DFT results

Mg4ZnCd3S8 [P1] by HSE06 → mean distance from Zn to its 4 nearest neighbours 2.380 Å
O3 Ru1 Ti1 [P2_1/m, No. 11] by r2SCAN (remark: doubtful) → mean electron effective mass 1.33 m_e
Pt1 Sr1 Zn1 [P-6m2, No. 187] by PBEsol → density of states within about 0.4 eV of the Fermi level 0.392 states/eV per atom
Cr1 Cs2 F6 (110) [Fm-3m, No. 225], 9.4 Å film by r2SCAN+rVV10 (remark: doubtful: it includes the strain energy of another functional's geometry) → surface energy 0.14 J/m2
SrCu3Ge2 [C2/m], (100) surface, 7.1 Å film by PBEsol → work function 3.73 eV
wurtzite-derived Mg2SbN3 [Cmc21] by r2SCAN → computed band gap 1.98 eV
C1 Cu1 Nb2 S2 (11-20) [P3m1, No. 156], 8.3 Å film by HSEsol (remark: doubtful: it includes the strain energy of another functional's geometry) → surface energy 1.62 J/m2
TaCu [P4/nmm], (100) surface, 11.1 Å film by PBEsol → surface energy 2.55 J/m2
ZrNbRu2 [P4/mmm], neutral Nb-on-Ru antisite, 32-atom cell, from the pure elements by PBEsol → formation energy -0.02 eV
tin(II) sulfide (100) [I4/m, No. 87], 5.5 Å film by HSE06 → surface energy 0.05 J/m2
As5 Ga7 Sb2 [Imm2, No. 44] by MS1 → computed gap between filled and empty levels 0.015 eV
Ca1 Se3 Sn2 [C2/m, No. 12], antimony dopant on a calcium site (SbCa), 1 in 5 by PBEsol → lattice constant a 7.290 Å, lattice constant b 12.67 Å, lattice constant c 4.197 Å, mean distance from the doped site to its 6 nearest neighbours 2.904 Å, change in volume per atom 0.145 %